First-principles data

VNi2Zn (P4/mmm) / HISS / electronic DOS in a window of about ±0.2 eV centered on the Fermi energy: 0.341 states/eV per atom / mean carrier speed at the Fermi energy: 5.572 10⁵ m/s
NbV3Te8 (R-3m) / r2SCAN+rVV10 / electronic DOS in a window of about ±0.4 eV centered on the Fermi energy: 0.595 states/eV per atom / near-E_F spin polarization: 49.09 % / maximum site-projected spin moment: 1.702 μ_B
Pd14AuBi (P4/mmm), neutral Bi-on-Pd antisite (Bi_Pd) (site 5 of 5), 32-atom cell, chemical potentials of the pure elements / r2SCAN+SOC (remark: doubtful: it includes the strain energy of another functional's geometry) / energy of formation: -0.4 eV
In15NiSe16 (P3m1) / optPBE-vdW / maximum site-projected spin moment: 0.680 μ_B